Computed values

formula & symmetry & measured & functional & shear modulus G [GPa] & E [GPa] \\
\hline
K6(XeO6)(O2) & P-1 & - & r2SCAN & 18 & 46 \\
LaMgP2 & P21/c & - & r2SCAN & 22 & 57 \\
CdZn$_2$P$_2$ & P-3m1, trigonal & - & r2SCAN & 23 & 64 \\
A15 Mo$_3$Re & - & - & r2SCAN & 126 & 332 \\
LiBiO$_2$ & Iba2, orthorhombic & - & r2SCAN & 11 & 29 \\
Rh$_2$WO$_6$ & Pbcn, orthorhombic & - & r2SCAN+U & 102 & 268 \\
In$_3$SbTe$_2$ (IST) & Immm, orthorhombic & - & r2SCAN+rVV10 & 27 & 68 \\
α-zinc phosphide & - & Young's modulus = 76.4 GPa (polycrystal, ultrasonic wave velocities) & r2SCAN & 39 & 100 \\
Re₂NbHf & #225 & - & r2SCAN+rVV10 & 114 & 297 \\
LiTiOF & Pc, monoclinic & - & r2SCAN & 44 & 114 \\
brannerite-type cadmium metavanadate & C2/m, monoclinic & - & r2SCAN+U & 46 & 117 \\
CsMgZnBiSe & C2221 & - & r2SCAN & 9 & 24 \\
Fe$_4$Sb$_2$O$_9$ & Pbam, orthorhombic & - & r2SCAN+U & 47 & 120 \\
Ho$_2$Ni$_3$Si$_5$ & Ibam, orthorhombic & - & r2SCAN & 84 & 211 \\
Hf$_2$TiSnB$_4$ & R-3m, rhombohedral & - & PBEsol & 104 & 265 \\
CuTa$_3$O$_8$ & P2$_1$/c, monoclinic & - & r2SCAN & 63 & 164 \\
PbHfSe$_3$ & Pnma, orthorhombic & - & r2SCAN+rVV10 & 20 & 50 \\
MgZn$_4$InGaO$_8$ & R3m, rhombohedral & - & r2SCAN & 52 & 142 \\
WB$_2$S$_4$ & P6$_3$/mmc, hexagonal & - & r2SCAN+rVV10 & 38 & 93 \\
Li$_4$In$_7$AlGe$_4$Sb$_4$ & P2, monoclinic & - & r2SCAN+rVV10 & 31 & 77 \\
Cs$_2$Cu$_2$TiSe$_4$ & P4$_2$/mcm, tetragonal & - & r2SCAN+rVV10 & 21 & 53 \\
CoNiAs$_4$ & P2$_1$/c, monoclinic & - & r2SCAN & 86 & 211 \\
Sr$_2$Bi$_2$O$_5$ & Pnma, orthorhombic & - & r2SCAN & 28 & 72 \\
AcAs & Fm-3m, cubic & - & r2SCAN & 41 & 101 \\